ZnSiAs<sub>2</sub> (space group R3m)
functional: r²SCAN
centroid of the Zn-projected phonon DOS: 160 cm-1
centroid of the Si-projected phonon DOS: 304 cm-1
centroid of the As-projected phonon DOS: 174 cm-1